{"formula": "amorphous SiO2 with 4.1 OH/nm²", "case": "reaction O-H* + Ru(EtCp)2 → O-Ru(EtCp)* + EtCpH (Ru(EtCp)2 = bis(ethylcyclopentadienyl)ruthenium) at a full inhibitor layer of (dimethylamino)dimethyl(octyl)silane (bound by SiMe2(nOct)(NMe2) + H* → SiC10H23* + C2H7N; 2.8 per nm²), less one molecule per cell,, 1.45 nm² slab cell, gas phase at 10 Pa", "xc": "transition-state theory on rev-vdW-DF2//r2SCAN+rVV10", "remark": "not checked against measurements; an unconfirmed saddle; one patch of a glass that a learned potential made; the reference layer relaxed to a lower form; the slab has a lower form; with estimated vibrations", "activation energy of the reaction from the adsorbed state, from the local Arrhenius slope at 250 °C [eV]": 2.12, "log10 of the first-order rate constant for reaction of the adsorbed species, in s⁻¹, at 250 °C": -9.4, "log10(k_−1/s⁻¹) for the reverse step at 250 °C": 10.0, "decadic logarithm of the reaction probability per incident molecule at 250 °C": -20.8}
{"formula": "bare Cu(100) surface", "case": "reaction [C6H6N]* + MoCl5 → Cl* + [C6H6N]MoCl4* at a full inhibitor layer of aniline (bound by aniline → C6H6N* + ½ H2; 3.9 per nm²), 1.01 nm² slab cell, gas phase at 10 Pa", "xc": "transition-state theory on optB88-vdW//r2SCAN+rVV10", "remark": "not checked against measurements; from a constrained structure, not a true saddle; the adsorbed precursor is ionized, so this holds only at about one per cell; the top may be a constrained point on the way into the layer; with estimated vibrations", "activation energy of the reaction from the adsorbed state, from the local Arrhenius slope at 400 °C [eV]": 2.08, "log10 of the first-order rate constant for reaction of the adsorbed species, in s⁻¹, at 400 °C": -2.7}
{"formula": "amorphous HfO2 with 6.7 OH per nm²", "case": "reaction [C8H17S]* + HfCp(NMe2)3 → NMe2* + [C8H17S]Hf(C5H5)(NMe2)2 (HfCp(NMe2)3 = (cyclopentadienyl)tris(dimethylamido)hafnium) at a full inhibitor layer of 1-octanethiol (bound by OctSH + OH* → C8H17S* + H2O; 4.2 per nm²), 1.19 nm² cell, gas at 10 Pa", "xc": "transition-state theory on optB88-vdW//r2SCAN+rVV10", "remark": "not checked against measurements; from a constrained structure, not a true saddle; one patch of a glass that a learned potential made; with estimated vibrations", "activation energy of the reaction from the adsorbed state, from the local Arrhenius slope at 250 °C [eV]": 4.47, "log10 of the first-order rate constant for reaction of the adsorbed species, in s⁻¹, at 250 °C": -34.9, "decadic logarithm of the reaction probability per incident molecule at 250 °C": -45.7}
{"formula": "bare Ru(0001)", "case": "reaction Ru(acac)3 → Ru(acac)2* + acac* (Ru(acac)3 = tris(acetylacetonato)ruthenium) at a full inhibitor layer of aniline (bound by aniline → C6H6N* + ½ H2; 1.9 per nm²), less one molecule per cell,, 1.57 nm² cell, gas at 10 Pa", "xc": "transition-state theory on r2SCAN+rVV10", "remark": "not checked against measurements; with estimated vibrations", "activation energy of the reaction from the adsorbed state, from the local Arrhenius slope at 250 °C [eV]": 1.02, "log₁₀ of the Arrhenius prefactor for the surface reaction starting from the adsorbed state, in s⁻¹, at 250 °C": 13.1, "log10 of the first-order rate constant for reaction of the adsorbed species, in s⁻¹, at 250 °C": 3.3, "log10(k_−1/s⁻¹) for the reverse step at 250 °C": 9.3, "log10(forward TOF / s⁻¹) at 250 °C, without the back reaction": 3.2}